DFT results

methylated amorphous SiO2 with 2.8 × 10¹⁴ Si-CH3/cm² and 1.4 × 10¹⁴ OH/cm² (SiOCH model), reaction O-H* + Hf(MeCp)2Me(OMe) → O-Hf(MeCp)2Me* + MeOH (Hf(MeCp)2Me(OMe) = methoxo(methyl)bis(methylcyclopentadienyl)hafnium), 1.45 nm² supercell, gas pressure 10 Pa; transition-state theory on HSE06-D3(BJ)//r2SCAN+rVV10 (remark: r2SCAN+rVV10 missed its lab check on sticking probabilities; one patch of a glass that a learned potential made; the slab may have a lower form); Arrhenius activation energy of the reaction from the adsorbed state (250 °C): 0.52 eV; log10 of the rate constant of the reaction from the adsorbed state in s⁻¹ (250 °C): 7.1; log10 of the reverse rate constant in s⁻¹ (250 °C): 11.6; log10 of the reaction probability per collision (250 °C): -2.7
pristine Ir(111), N atom (bonded to 2 C and Zr, and to Ir of the surface; one of 3 alike) of intact adsorbed ZrCp(NMe2)3, 0.98 nm⁻² coverage; RPBE ΔSCF on r2SCAN+rVV10 geometries (remark: not checked against measurements; at best metastable, as a reacted form is lower); core-level N 1s binding-energy shift (relative to N bonded to 2 C and Zr in gaseous ZrCp(NMe2)3, after adding the adsorbate-free surface's work function): 1.37 eV
amorphous Ga-Zn mixed oxide with a molar Ga-to-Zn ratio of 1:1, O atom (neighbours Ga at 1.86 Å (which has 3 O), Zn at 1.90 Å (4 O), Zn at 1.94 Å (5 O); 2.87 Å from the defect) at an O vacancy (charge +1; the missing O was bonded to 2 Ga and 1 Zn; nearest metals Ga at 1.6 Å, Zn at 2.6 Å, Ga at 2.7 Å, Ga at 3.1 Å and Zn at 3.2 Å); r2SCAN meta-GGA (remark: a learned potential made the glass; this form is never the stable one in HSE06); net s spin on the atom (in its PAW sphere): 0.007 electrons; net p spin on the atom (in its PAW sphere): 0.056 electrons
3C-SiC (F-43m), Rh on Si's site, in its lowest form at each charge; HSE06 hybrid DFT (remark: not checked against measurements); change in formation energy at a hydrostatic volume change of -1.5% (charge 0): 108 meV; change in formation energy at a hydrostatic volume change of +1.5% (charge 0): -104 meV; change in formation energy at -2% biaxial strain in the (001) plane in the most favourable orientation (charge 0): 48 meV; change in formation energy at +2% biaxial strain in the (001) plane in the most favourable orientation (charge 0): -254 meV; change in formation energy at -1% strain under uniaxial stress along [110] in the most favourable orientation (charge 0): 13 meV; change in formation energy at +1% strain under uniaxial stress along [110] in the most favourable orientation (charge 0): -95 meV